Calculated properties

1. diamond-cubic Ge in Fd-3m, interstitial C, at the measured lattice, charge +1, spin 1/2, about C2v symmetry, nucleus: Ge with 4 Ge at 2.39 to 2.45 Å, 3.53 Å from the atom with the most spin, mean of 2 alike: HSE06 (remark: the isotropic part lacks core polarization) isotropic component of the germanium-73 hyperfine tensor -12.2 MHz, ⁷³Ge axial hyperfine parameter b (defined by A∥ = a + 2b) -2.54 MHz